DFT-r2SCAN run on HfZr2S3Se3, Cl substituting for S in a sheet, 1 in 12 (remark: doubtful) finished: electron work function = 5.0 eV
DFT-HSE06 run on BaCuCoF6 (space group No. 5), (100) facet, slab thickness = 8.4 Å (remark: doubtful) finished: magnetic moment = 0.3 μ_B/atom
DFT (LDA) run on BaSbAs (space group No. 156), (11-20) facet, slab thickness = 9.6 Å finished: electron work function = 3.7 eV
SevenNet-0 (machine-learned potential) run on Fe5Ge (space group P-3m1), (11-20) surface, 6.0 Å film finished: surface energy per unit area = 1.7 J/m2
DFT-HSE06 run on Mg4ZnGa (space group No. 123), (110) facet, slab thickness = 4.6 Å finished: average DOS within approximately ±0.2 eV of the Fermi level = 0.348 states/eV per atom
r2SCAN+D4 run on AgAl (space group No. 227), (001) facet, slab thickness = 8.0 Å finished: electron work function = 4.4 eV
SOGGA run on MnZnF4 (space group P21/c) (remark: not the ground state) finished: electron band mass = 0.47 mₑ
DFT-PBEsol run on tetragonal zircon BiVO4 (space group I41/amd), Gd substituting for Bi, 1 in 6 finished: M_tot per cell = 7 Bohr magnetons, max. atomic spin moment ms = 6.825 Bohr magnetons